DFT results

N in place of Si at the interface of SiO2 on Si(001), graded model, 1.69×10¹⁴ per cm² by r2SCAN meta-GGA (remark: another sort of site lies lower; a nearly equal site gives another shift; energies inside the insulator are largely the cost of charging the slab; an idealized interface; this method failed its lab check) -> ΔE(X_O, interface) vs. main interface site -0.70 eV, E(O site, bulk SiO2) − E(main interface site) 0.36 eV, E(Si site, bulk SiO2) − E(main interface site) 12.60 eV
Zr–CdTe(110) interface by r2SCAN meta-GGA -> interface energy -0.04 J m-2
orthorhombic LiC(011) on a tetragonal BaTiO3(100) substrate by r2SCAN+rVV10 -> work of separation 1.27 J m-2, shortest interatomic distance across the interface 1.93 Å, interfacial dipole -0.95 eV
Lu3Si5–SiGe(110) interface by r2SCAN meta-GGA -> interface energy 0.61 J m-2
tetragonal NbAs(001) on a bixbyite Ho2O3(100) substrate by r2SCAN+rVV10 -> shortest interatomic distance across the interface 1.87 Å, interfacial dipole 0.56 eV
junction between Ga0.8125Al0.1875N and Ga0.625Al0.375N on a (0001) AlN substrate by HSE06 + SOC -> band offset CBM(Al0.375Ga0.625N) − CBM(Al0.1875Ga0.8125N) 0.287 eV, calculated bandgap of Ga0.8125Al0.1875N 3.693 eV, calculated bandgap of Ga0.625Al0.375N 4.133 eV
cubic GeTe(111) on a wurtzite-stannite Cu2MgSiS4(010) substrate by r2SCAN+rVV10 with HSE06 band edges -> band offset VBM(GeTe) − VBM(Cu2MgSiS4) 1.43 eV, band offset CBM(GeTe) − CBM(Cu2MgSiS4) -1.39 eV
TiB2–Si(100) interface by r2SCAN with HSE06 band edges (remark: this method failed its lab check) -> Schottky barrier to the conduction band 0.38 eV, Schottky barrier to the valence band 0.74 eV
tetragonal AlInAs2(100) [zincblende (110)] on a tetragonal InGaAs2(112) [zincblende (110)] substrate, fit 3 by r2SCAN+rVV10 -> work of separation 1.69 J m-2, shortest interatomic distance across the interface 2.46 Å, interfacial dipole 0.12 eV
TiAl(101) coating on matlockite-structured BiOCl(001) by r2SCAN+rVV10 -> equilibrium interface separation deq 2.26 Å
cubic PbSe(111) on a trigonal SrZn2As2(0001) substrate by r2SCAN+rVV10 -> work of separation 0.56 J m-2, shortest interatomic distance across the interface 2.59 Å, interfacial dipole -0.46 eV
Cr3Si–Si(110) interface, with interfacial Ga by r2SCAN meta-GGA -> interface energy 1.63 J m-2
TiGe2–AlGaSb2(001) interface by r2SCAN meta-GGA -> interface energy 1.08 J m-2
trigonal Si3N4(10-10) on a tetragonal SnO(001) substrate by r2SCAN+rVV10 -> work of separation 0.97 J m-2, shortest interatomic distance across the interface 2.07 Å, interfacial dipole 0.53 eV
Fm-3m PbSe(111) on P63/mmc MoSe2(0001) by r2SCAN+rVV10 with HSE06 band edges -> band offset VBM(PbSe) − VBM(MoSe2) 1.12 eV
RhSn–c-BN(110) interface by r2SCAN meta-GGA -> interface energy 3.70 J m-2
C_Si substitutional defect at the Si(001)/C49-TiSi2(010) interface, 1.69·10¹⁴ at./cm² by r2SCAN meta-GGA (remark: another sort of site lies lower; the contact is strongly strained; a lone dopant may differ; an idealized interface; this method failed its lab check) -> energy change on moving the impurity from bulk silicon to the interface -0.77 eV, ΔE_seg from C49-TiSi2 -0.68 eV, energy of the impurity in bulk C49-TiSi2 with respect to bulk silicon -0.10 eV
cubic SrMg(100)/cubic CrN(100) stack by r2SCAN+rVV10 with HSE06 band edges (remark: this method failed a lab check: a barrier's change between two metals on one substrate) -> Schottky barrier to the conduction band 0.68 eV, Schottky barrier to the valence band 0.93 eV
I4/mmm Ca2ZnN2(001) on F-43m ZnSe(100) by r2SCAN+rVV10 with HSE06 band edges -> band offset VBM(Ca2ZnN2) − VBM(ZnSe) 0.78 eV, band offset CBM(Ca2ZnN2) − CBM(ZnSe) 0.03 eV
cubic TiC(100) on a cubic BaF2(111) substrate by r2SCAN+rVV10 (remark: this method failed a lab check: work of separation) -> work of separation 0.58 J m-2
KTa0.25Nb0.75O3/PbSnO3 on PbSnO3(001) by a dielectric-dependent hybrid + SOC -> band offset VBM(KTa0.25Nb0.75O3) − VBM(PbSnO3) -0.330 eV, calculated bandgap of KTa0.25Nb0.75O3 2.870 eV, calculated bandgap of PbSnO3 3.003 eV
monoclinic Nb2O5(100) on a C54 RuAl2(001) substrate by r2SCAN+rVV10 with HSE06 band edges -> band offset VBM(Nb2O5) − VBM(RuAl2) -3.88 eV, band offset CBM(Nb2O5) − CBM(RuAl2) -0.37 eV
a-Al0.9Hf0.1O1.55/Si3Ge insulator-semiconductor interface by dielectric-dependent PBE0 (remark: a learned potential made the glass; this method failed its lab check) -> calculated Eg,ins 7.107 eV
Co(0001) coating on fluorite-structured NiSi2(110) by r2SCAN+rVV10 (remark: this method failed its lab check) -> work of separation 3.99 J m-2, work of adhesion (capped at twice the metal surface energy) 3.99 J m-2, θc 55 deg